elementary step Al(CH3)Cl* + * → AlCl* + CH3* on Ni(111) by rev-vdW-DF2 (remark: this method puts whole depositions too far uphill) → energy change of the surface reaction, each species adsorbed on its own -0.16 eV
reaction RuO(PhEt)* → RuO* + PhEt* on Ru(10-15), PhEt: ethylbenzene by optB88-vdW//rev-vdW-DF2 (remark: this method puts whole depositions too far uphill) → energy change of the surface reaction, each species adsorbed on its own -0.28 eV
cyclo[C(CCH)CCHCHCHCH]* fragmentation to cyclo[C(C)CCHCHCHCH]* + CH* on the (110) surface of molybdenum by RPBE//rev-vdW-DF2 (remark: not checked against measurements) → energy change of the surface reaction, each species adsorbed on its own -0.06 eV
decomposition of adsorbed Mo(HN(CH3)2)(NH2) to adsorbed Mo(NH2) and HN(CH3)2 on the (001) surface of β-Mo2N terminated by molybdenum and nitrogen by rev-vdW-DF2 (remark: this method puts whole depositions too far uphill) → energy change of the surface reaction, each species adsorbed on its own 0.08 eV
surface decomposition of MoOCl* to MoCl* + O* on the Si termination of tetragonal-phase MoSi2(112) by r2SCAN+rVV10//rev-vdW-DF2 (remark: this method puts whole depositions too far uphill) → energy change of the surface reaction, each species adsorbed on its own 0.00 eV
non-crystalline TiO2 with 4.1 surface OH groups per square nanometer, reaction OH* + AcOH → OAc* + H2O (AcOH = acetic acid), slab cell with a surface area of 1.46 nm² by r2SCAN+rVV10 (remark: not checked against measurements; one patch of a glass that a learned potential made) → reaction energy to the adsorbed products, relative to the separated reactants -1.32 eV, energy of the separated products relative to the separated reactants -0.77 eV, desorption energy E_des of the gas-phase product 0.55 eV
reaction Pt(CH3)3(Cp)* → Pt(CH3)3* + (Cp)* on Si-terminated PtSi(011) (axes b < a < c) by rev-vdW-DF2 (remark: this method puts whole depositions too far uphill) → energy change of the surface reaction, each species adsorbed on its own -1.96 eV
the reaction Ti(N(CH3)2)2(NH3)Cl2* → Ti(N(CH3)2)2(HCl)(NH2)Cl* on N/Ti-terminated TiN(100) by optB88-vdW//rev-vdW-DF2 (remark: this method puts whole depositions too far uphill) → energy change of the surface reaction, each species adsorbed on its own 1.44 eV
the reaction Ir(CH2CHCH2)3* → Ir(CH2CHCH2)2(CH2CHCH)* + H* on Ir(211) by RPBE//rev-vdW-DF2 (remark: this method puts whole depositions too far uphill) → energy change of the surface reaction, each species adsorbed on its own -0.63 eV
pristine Cu(111), reaction Ru(EtCp)2 → C14H17Ru* + H* (by C-H scission; Ru(EtCp)2 = bis(ethylcyclopentadienyl)ruthenium) at a full inhibitor layer of methanethiol (bound by MeSH → CH3S* + ½ H2; 6.1 per nm²), less one molecule per cell,, slab cell with a surface area of 1.48 nm² by optB88-vdW//r2SCAN+rVV10 (remark: not checked against measurements; the inhibitors move aside, over an unknown barrier) → reaction energy to the adsorbed products, relative to the separated reactants 0.45 eV
HfO2 in the amorphous state, reaction Hf-O + NH3 → Hf-NH2 + H-O of one molecule with one Hf-O bond, attack on Hf bonded to 6 O, cleaving one typical 2.04 Å bond to O that links 3 Hf, at 103° and 140° to that bond by PBE0-D3(BJ) on r2SCAN+rVV10 geometries (remark: the same calculation in r2SCAN+rVV10 missed its lab check on reaction energies; a learned potential made the glass; other bonds change too; the search is unsure in glasses with a metal; the attacked bond doesn't fully break; counted from a lower form of the glass) → reaction energy relative to the gas-phase molecule and the pristine glass (negative = exothermic) 1.64 eV
amorphous Si3N4 with surface densities of 4.3 NH2 and 4.3 NH per nm², reaction N-H* + MoCl5 → N-MoCl4* + HCl at a full inhibitor layer of CF3C2H4SH (bound by CF3C2H4SH + NH2* → C3H4SF3* + NH3; 3.4 per nm²), less one molecule per cell,, slab cell with a surface area of 1.16 nm² by HSE06-D3(BJ)//r2SCAN+rVV10 (remark: not checked against measurements; its edge-sharing tetrahedra may be unusually reactive; one patch of a glass that a learned potential made; the reference layer relaxed to a lower form; the slab has a lower form) → energy of the separated products relative to the separated reactants -0.29 eV
surface reaction CHCCHCO_ads → CHCCHC_ads + O_ads on single-crystal Rh(111) by RPBE//rev-vdW-DF2 (remark: not checked against measurements) → energy change of the surface reaction, each species adsorbed on its own 0.24 eV
amorphous Hf2Si2O5N2, reaction Hf-N + HF → Hf-F + H-N of one molecule with one Hf-N bond, at one 2.22 Å bond picked as typical, with the attacked Hf bonded to 3 O and 4 N, and the leaving N to 4 Hf at angles of 94°, 112° and 113° to the bond by r2SCAN+rVV10 (remark: this method missed its lab check on reaction energies; a learned potential made the glass; other bonds change too; the search is unsure in glasses with a metal; the molecule splits at another bond first; the attacked bond doesn't fully break) → reaction energy relative to the gas-phase molecule and the pristine glass (negative = exothermic) -0.77 eV
dimerized Si(100)-(2×1) surface saturated with one H atom per dimer atom, reaction PCl3 → PCl2* + Cl*, slab cell with a surface area of 1.18 nm² by HSE06-D3(BJ)//r2SCAN+rVV10 (remark: not checked against measurements) → ΔEr for forming the adsorbed products from the non-interacting reactants, with the surface annealed -1.15 eV
the reaction NiCl2* + H* → NiCl* + HCl* on Si-terminated NiSi2(111) by r2SCAN+rVV10//rev-vdW-DF2 (remark: this method puts whole depositions too far uphill) → energy change of the surface reaction, each species adsorbed on its own 0.50 eV